At the DFT-LDA level, the neutral Va(Ni) defect in tetragonal NiPtSi2 in P4mm, #99 (32-atom host supercell, chemical potentials taken from the elemental phases) shows a defect formation enthalpy ΔHf of 1.91 eV.
At the r²SCAN level, the neutral Va(Ti) defect (site 2 of 2) in tetragonal ordered Hf0.25Zr0.25Ti0.5N in I-4m2, #119 (supercell size: 32 atoms) shows an average DOS within approximately ±0.4 eV of the Fermi level of 0.359 states/eV per atom.